First-principles data

Crystal  Symmetry  Functional  Mean distance from In to its 4 nearest neighbours [Å]
ordered In0.6Ga0.4P0.4As0.6  Imm2  PBEsol  2.589
ordered Ga0.5Al0.25In0.25As0.75Sb0.25  Pmm2  PBEsol  2.689